DFT results

When gaseous InF3(CO) (name: carbonyltrifluoroindium) is calculated with ωB97X-D3(BJ), the Hirshfeld charge on In is 0.84 e, the Hirshfeld charge per F atom is -0.35 e and the Hirshfeld partial charge on the carbonyl (CO) ligand is 0.21 e.
We ran ωB97X-D3(BJ) on gaseous InCl2(OH2)⁺ (singlet, cation of: aquadichloroindium) and found that its Hirshfeld charge on In is 0.87 e, its Hirshfeld charge per Cl atom is -0.09 e and its Hirshfeld charge on the aqua ligand is 0.30 e.
When gaseous InCl(NH3)⁺ (doublet, cation of: amminechloroindium) is calculated with ωB97X-D3(BJ), the Hirshfeld charge on In is 0.77 e, the Hirshfeld charge on Cl is -0.15 e, the sum of Hirshfeld atomic charges over the NH3 ligand is 0.38 e, the Hirshfeld spin on In is 0.72, the Hirshfeld spin on Cl is 0.18 and the integrated Hirshfeld spin density on the NH₃ ligand is 0.10.
We ran ωB97X-D3(BJ) on gaseous InH2Cl (name: chlorodihydridoindium) and found that its Hirshfeld charge on In is 0.54 e, its Hirshfeld charge per H atom is -0.12 e and its Hirshfeld charge on Cl is -0.31 e.
When gaseous InCl(AsH3)⁺ (doublet, cation of: (arsine)chloroindium) is calculated with ωB97X-D3(BJ), the Hirshfeld charge on In is 0.66 e, the Hirshfeld charge on Cl is -0.16 e, the Hirshfeld charge on the arsine ligand is 0.50 e, the Hirshfeld spin on In is 0.67, the Hirshfeld spin on Cl is 0.15 and the Hirshfeld spin population on the arsine ligand is 0.18.
When gaseous InCl2(OtBu)⁻ (doublet, anion of: (tert-butoxo)dichloroindium) is calculated with ωB97X-D3(BJ), the Hirshfeld charge on In is 0.31 e, the Hirshfeld charge per Cl atom is -0.42 e, the sum of Hirshfeld atomic charges over the tert-butoxido ligand is -0.49 e, the Hirshfeld spin on In is 0.72, the Hirshfeld spin density on each chlorine atom is 0.10 and the Hirshfeld spin density on the OtBu ligand is 0.08.
We ran ωB97X-D3(BJ) on gaseous In(NCO)2⁺ (singlet, cation of: bis(isocyanato)indium) and found that its Hirshfeld charge on In is 1.19 e and its Hirshfeld charge on each isocyanato ligand is -0.10 e.
When gaseous In(O2CH)2⁻ (singlet, anion of: bis(formato)indium) is calculated with ωB97X-D3(BJ), the Hirshfeld charge on In is 0.17 e and the Hirshfeld charge on each formato ligand is -0.59 e.
We ran ωB97X-D3(BJ) on gaseous InH3(OH2) (name: aquatrihydridoindium) and found that its Hirshfeld charge on In is 0.32 e, its lowest Hirshfeld charge q(H) of any H atom bonded only to the central In is -0.17 e, its maximum Hirshfeld charge among terminal H ligands on the In center is -0.16 e and its Hirshfeld charge on the aqua ligand is 0.18 e.
We ran ωB97X-D3(BJ) on gaseous InMe(OMe) (name: methoxo(methyl)indium) and found that its Hirshfeld charge on In is 0.47 e, its net Hirshfeld charge on the Me ligand is -0.13 e, its sum of Hirshfeld atomic charges over the OCH3 ligand is -0.34 e, its Hirshfeld spin on In is 0.65, its integrated Hirshfeld spin density on the methyl group is 0.24 and its integrated spin density on the MeO moiety (Hirshfeld partitioning) is 0.11.
When gaseous InMeCl⁻ (singlet, anion of: chloro(methyl)indium) is calculated with ωB97X-D3(BJ), the Hirshfeld charge on In is -0.07 e, the net Hirshfeld charge on the Me ligand is -0.41 e and the Hirshfeld charge on Cl is -0.53 e.
When gaseous InH2(OSiMe3) (name: dihydrido(trimethylsiloxo)indium) is calculated with ωB97X-D3(BJ), the Hirshfeld charge on In is 0.60 e, the Hirshfeld charge on each terminal H atom bonded to the central In is -0.12 e and the Hirshfeld charge on the trimethylsiloxo ligand is -0.34 e.
We ran ωB97X-D3(BJ) on gaseous InCl3(py)⁺ (doublet, cation of: trichloro(pyridine)indium) and found that its Hirshfeld charge on In is 0.67 e, its minimum Hirshfeld atomic charge q(Cl) is -0.15 e, its maximum Hirshfeld atomic charge q_max(Cl) is 0.01 e, its Hirshfeld charge on the pyridine ligand is 0.47 e, its Hirshfeld spin on In is 0.01 and its lowest Hirshfeld spin population on a single Cl atom is 0.00.
When gaseous InCl2(NMe3)⁺ (singlet, cation of: dichloro(trimethylamine)indium) is calculated with ωB97X-D3(BJ), the Hirshfeld charge on In is 0.76 e, the Hirshfeld charge per Cl atom is -0.14 e and the Hirshfeld charge on the trimethylamine ligand is 0.51 e.
When gaseous InMe(PH3) (name: methyl(phosphine)indium) is calculated with ωB97X-D3(BJ), the Hirshfeld charge on In is 0.19 e, the net Hirshfeld charge on the Me ligand is -0.30 e and the Hirshfeld charge on PH3 is 0.12 e.
When gaseous In(CH2tBu)Cl2⁻ (doublet, anion of: dichloro(neopentyl)indium) is calculated with ωB97X-D3(BJ), the Hirshfeld charge on In is 0.21 e, the Hirshfeld charge on the neopentyl ligand is -0.34 e, the minimum Hirshfeld atomic charge q(Cl) is -0.45 e, the maximum Hirshfeld atomic charge q_max(Cl) is -0.42 e, the Hirshfeld spin on In is 0.69 and the Hirshfeld spin population on the neopentyl ligand is 0.17.
When gaseous InMe(SiMe3)⁻ (singlet, anion of: methyl(trimethylsilyl)indium) is calculated with ωB97X-D3(BJ), the Hirshfeld charge on In is -0.20 e, the net Hirshfeld charge on the Me ligand is -0.38 e and the Hirshfeld charge on the trimethylsilyl ligand is -0.42 e.
When gaseous InMe(AsH3)⁻ (doublet, anion of: (arsine)(methyl)indium) is calculated with ωB97X-D3(BJ) (remark: more diffuse functions might bind the anion more), the Hirshfeld charge on In is -0.47 e, the net Hirshfeld charge on the Me ligand is -0.43 e, the Hirshfeld charge on the arsine ligand is -0.10 e, the Hirshfeld spin on In is 0.74, the integrated Hirshfeld spin density on the methyl group is 0.06 and the Hirshfeld spin population on the arsine ligand is 0.20.
When gaseous InH2Br (name: bromodihydridoindium) is calculated with ωB97X-D3(BJ), the Hirshfeld charge on In is 0.51 e, the Hirshfeld charge per H atom is -0.12 e and the Hirshfeld charge on Br is -0.27 e.
When gaseous InH3(PH3)⁺ (doublet, in loosely held pieces, cation of: trihydrido(phosphine)indium) is calculated with ωB97X-D3(BJ), the Hirshfeld charge on In is 0.56 e and the Hirshfeld spin on In is 0.70.
We ran ωB97X-D3(BJ) on gaseous InMe(O2CH)⁺ (singlet, cation of: (formato)(methyl)indium) and found that its Hirshfeld charge on In is 1.02 e, its net Hirshfeld charge on the Me ligand is 0.09 e and its Hirshfeld charge on the formato ligand is -0.10 e.
We ran ωB97X-D3(BJ) on gaseous InPhCl2⁺ (doublet, cation of: dichloro(phenyl)indium) and found that its Hirshfeld charge on In is 0.68 e, its Hirshfeld charge on the phenyl ligand is 0.71 e, its Hirshfeld charge per Cl atom is -0.19 e, its Hirshfeld spin on In is 0.00, its Hirshfeld spin population on the phenyl ligand is 1 and its Hirshfeld spin density on each chlorine atom is 0.00.
When gaseous InMe2(GeH3)⁻ (doublet, anion of: (germyl)dimethylindium) is calculated with ωB97X-D3(BJ), the Hirshfeld charge on In is 0.08 e, the Hirshfeld charge per methyl ligand is -0.33 e, the Hirshfeld charge on the germyl ligand is -0.41 e, the Hirshfeld spin on In is 0.71, the Hirshfeld ρ_s per Me ligand is 0.08 and the Hirshfeld spin population on the germyl ligand is 0.13.
We ran ωB97X-D3(BJ) on gaseous InCl3(OH2) (name: aquatrichloroindium) and found that its Hirshfeld charge on In is 0.58 e, its minimum Hirshfeld atomic charge q(Cl) is -0.27 e, its maximum Hirshfeld atomic charge q_max(Cl) is -0.25 e and its Hirshfeld charge on the aqua ligand is 0.22 e.